Formula, Case, Method, Remark, Energy relative to the polar orthorhombic Pca2_1 film [meV per formula unit]
m-Hf₀.₅Zr₀.₅O₂ (space group P21/c) with uncompensated oxygen vacancies at 1.56% of oxygen sites, "lattice-matched to the polar phase's (111) plane under -2% biaxial strain, own minimum-energy orientation, cation disorder from a single Hf₁₆Zr₁₆O₆₃ SQS", HSE06 on r²SCAN+rVV10 geometries, not checked against measurements; the monoclinic phase is strongly distorted, -15.8
polar orthorhombic (Pca21) HfO2 with Gd on 12.5% of the cation sites and compensating vacancies on 3.12% of the O sites, "clamped to the polar phase's (111) plane at -2% biaxial strain, in its own lowest orientation, one quasi-random Hf28Gd4O62 cell", r²SCAN+rVV10, not checked against measurements, -0.1
tetragonal (P42/nmc) ZrO2 with Ba on 6.25% of the cation sites and compensating vacancies on 3.12% of the O sites, "clamped to the polar phase's (001) plane at -2% biaxial strain, in its own lowest orientation, one quasi-random Zr30Ba2O62 cell", DFT-LDA, "the same calculation in r2SCAN+rVV10 missed its lab check; the tetragonal cell is distorted, and is tetragonal only on average", -18.6
polar orthorhombic (Pca21) HfO₂ with Sr on 6.25% of the cation sites and compensating vacancies on 3.12% of the O sites, "lattice-matched to the polar phase's (001) plane under 0% biaxial strain, own minimum-energy orientation, cation disorder from a single Hf₃₀Sr₂O₆₂ SQS", HSE06 on r²SCAN+rVV10 geometries, not checked against measurements, 0.0